Calculations on a neutral C_i center in AgCrTe2 (R3m) (28-atom host supercell) with DFT (PBE) yield a net μ_spin per cell of 19 Bohr magnetons and a largest local magnetic moment (spin contribution) of 3.046 Bohr magnetons.
With PBE+D3(BJ), we obtain for a nanosheet of Hf2ZrSe6 (R-3) (1 monolayer) an IP of 5.5 eV.